First-principles data

Calculations on the (100) surface of SrAuCuSi2 [I-4m2] (4.2 Å film) with PET-OMAD-S (machine-learned potential) yield a surface energy of 1.0 J/m2.